First-principles data

| Compound | Space group | System | Functional | Remark | Result | measured |
|---|---|---|---|---|---|---|
| SnPbSi4CGe5 | R3 | - | DFT-LDA | - | average DOS within approximately ±0.4 eV of the Fermi level 0.207 states/eV per atom | - |
| hexagonal Ti₂PSb | P6₃/mmc | uniaxially strained by +2% along [112̄0] | PET-OMat-S (machine-learned potential) | - | energy difference ΔE with respect to the unstrained lattice 3.107 meV/atom; σ (uniaxial, tension positive) 2.680 GPa | - |
| monoclinic C₆H₈O₂ | C2/c | - | HSE06+D3(BJ) | - | calculated Eg 3.6 eV | - |
| α-niobium(IV) oxide | I4₁/a | shear strain of +3.6% between the [001] and [110] directions | HSE06 hybrid DFT | - | calculated Eg (direct) 1.606 eV; energy difference ΔE with respect to the unstrained lattice 4.504 meV/atom; shear stress σs 3.413 GPa | - |
| orthorhombic PtSeO₄ | Cmcm | - | r²SCAN+rVV10 | - | hole effective mass (harmonic mean over directions) 2.329 m_0 | - |
| orthorhombic BiY₄Sb₃ | Cmmm | external pressure of 2 GPa | HSE06 hybrid DFT | - | average DOS within approximately ±0.2 eV of the Fermi level 0.093 states/eV per atom | - |
| hexagonal Ga₄SbAs₃ | P6₃mc | - | DFT (PBEsol) | doubtful: the gap is so narrow that the bands may be crossed or inverted | calculated Eg 0.1 eV | GaAs0.75Sb0.25 (alloy, F-43m): band gap = 1.08 eV (film, 300 K, photoemission) |
| orthorhombic CdPb₃S₄ | Pmm2 | - | HSE06 hybrid DFT | - | calculated Eg 0.9 eV | - |